Simulation summary

Within r²SCAN, Ca<sub>3</sub>PtSi<sub>3</sub> in C2/m is found to have a Ca 3d PDOS at E<sub>F</sub> (states/eV/Ca atom) of 0.22, a Pt 5d PDOS at E<sub>F</sub> (states/eV/Pt atom) of 0.25 and a Si 3p PDOS at E<sub>F</sub> (states/eV/Si atom) of 0.28.
Within r²SCAN, Ca<sub>2</sub>Ni<sub>4</sub>CuGe<sub>3</sub> in P-4m2 is found to have a Ca 3d PDOS at E<sub>F</sub> (states/eV/Ca atom) of 0.34, a Ni 3d PDOS at E<sub>F</sub> (states/eV/Ni atom) of 0.69, a Cu 3d PDOS at E<sub>F</sub> (states/eV/Cu atom) of 0.16, a Ge 4s PDOS at E<sub>F</sub> (states/eV/Ge atom) of 0.045 and a Ge 4p PDOS at E<sub>F</sub> (states/eV/Ge atom) of 0.55.
TiTa<sub>4</sub>W<sub>3</sub> in Pmmm was studied in r²SCAN, where its Ti 3d PDOS at E<sub>F</sub> (states/eV/Ti atom) equals 1.48, its Ta 5d PDOS at E<sub>F</sub> (states/eV/Ta atom) equals 0.63 and its W 5d PDOS at E<sub>F</sub> (states/eV/W atom) equals 0.55.
Within r²SCAN, Hf<sub>3</sub>Ga<sub>2</sub>Al<sub>2</sub> in Immm is found to have a Hf 5d PDOS at E<sub>F</sub> (states/eV/Hf atom) of 0.48, a Ga 4s PDOS at E<sub>F</sub> (states/eV/Ga atom) of 0.010, a Ga 4p PDOS at E<sub>F</sub> (states/eV/Ga atom) of 0.11 and an Al 3p PDOS at E<sub>F</sub> (states/eV/Al atom) of 0.097.
Ba6Te3SI2 in C2/m was studied in r²SCAN+rVV10, where its Ba 5d PDOS at E<sub>F</sub> (states/eV/Ba atom) equals 0.63, its Te 5s PDOS at E<sub>F</sub> (states/eV/Te atom) equals 0.002, its Te 5p PDOS at E<sub>F</sub> (states/eV/Te atom) equals 0.040, its S 3p PDOS at E<sub>F</sub> (states/eV/S atom) equals 0.035 and its I 5p PDOS at E<sub>F</sub> (states/eV/I atom) equals 0.030.
Ti<sub>3</sub>MoZn in Cmcm was studied in r²SCAN, where its Ti 3d PDOS at E<sub>F</sub> (states/eV/Ti atom) equals 0.78, its Mo 4d PDOS at E<sub>F</sub> (states/eV/Mo atom) equals 0.51 and its Zn 3d PDOS at E<sub>F</sub> (states/eV/Zn atom) equals 0.018.
Within r²SCAN, Ca2PdSi3 in P6/mmm is found to have a Ca 3d PDOS at E<sub>F</sub> (states/eV/Ca atom) of 0.17, a Pd 4d PDOS at E<sub>F</sub> (states/eV/Pd atom) of 0.11 and a Si 3p PDOS at E<sub>F</sub> (states/eV/Si atom) of 0.25.
SmPtSn in Pnma was studied in r²SCAN, where its Sm 5d PDOS at E<sub>F</sub> (states/eV/Sm atom) equals 0.61, its Pt 5d PDOS at E<sub>F</sub> (states/eV/Pt atom) equals 0.23, its Sn 5s PDOS at E<sub>F</sub> (states/eV/Sn atom) equals 0.033 and its Sn 5p PDOS at E<sub>F</sub> (states/eV/Sn atom) equals 0.42.